Y2Cl3 (C2/m), (010) surface, 3.8 Å film by PBE => ionisation energy 3.01 eV
Ga2SeS (R3m, No. 160), two-dimensional (2D) nanosheet, 3L by LDA (remark: doubtful) => electron affinity χ 4.18 eV
(11-20) HgZnSe2 surface (P3m1, No. 156), 4.2 Å thin film by LDA => computed minimum direct band gap 1.859 eV
(010) PdAuSn8 surface (C222, No. 21), 5.8 Å thin film by PBEsol => avg. NN distance rNN 2.750 angstrom, vertical distance between the film's topmost and bottommost nuclei 2.753 angstrom, minimum atomic pair distance r_min 2.740 angstrom
α-trimanganese tetroxide, neutral Mn-site vacancy (V_Mn) (site 1 of 2), cell size N_atoms = 28 by PBE (remark: not the ground state) => mean outward relaxation of the nearest neighbours around the defect 0.240 angstrom, max. displacement of host atoms 0.457 angstrom
ferroelectric SnPS3, neutral Sn-site vacancy (V_Sn) (9-fold site), cell size N_atoms = 40 by HSE03 => computed largest spacing between adjacent energy levels near the Fermi level 1.405 eV, computed gap between the highest occupied and lowest unoccupied levels 1.246 eV
CuAuSn (I4/mmm), (001) surface, 13.0 Å film by PBEsol => E_surf 0.94 J m-2
Hf2ZrW3N6 (P-6), neutral Hf vacancy (site 2 of 2), 36-atom cell, from the pure elements by PET-OMat-S (machine-learned potential) => defect formation energy 3.34 eV